First-principles data

CoCuGa2Ge (P3m1) | DFT (r2SCAN) | density: 7.86 g/cc | E_coh per atom: 3.71 eV per atom | total DOS at the Fermi energy: 0.251 per eV per atom
BeSi34B2C36 (Cm) | DFT (r2SCAN) | formation energy from the elements: -0.23 eV per atom
Hf2NbWC4 (P63/mmc), isolated Cu solute atom | DFT (r2SCAN) | solution energy of Cu: 3.08 eV | Cu solution enthalpy at saturation: 3.08 eV | V(cell with one Cu solute) − V(pristine cell): 9.7 Å^3 | enthalpy of solution at saturation relative to that from the pure element: 0.00 eV
Cu2SiO3 (Cmc21) | the study of doping limits (r²SCAN, against HSE06's band edges) | p-type doping limit above the VBM: -0.38 eV | n-type doping limit below the conduction band minimum: 1.59 eV
MgCdAs4 (Pc), (102) surface | DFT (r2SCAN) | surface energy γ: 0.54 J/m^2
LiMoIn26P26 (F-43m) | r²SCAN+rVV10 | density: 4.67 g/cc | formation energy with respect to competing phases: 150 meV per atom | E_coh per atom: 3.34 eV per atom
CaTbAlTe4 (Pnma), (121) surface | r²SCAN+rVV10 | surface energy γ: 0.54 J/m^2
ScZrAgGa (F-43m), (211) surface | DFT (r2SCAN) | surface energy γ: 1.53 J/m^2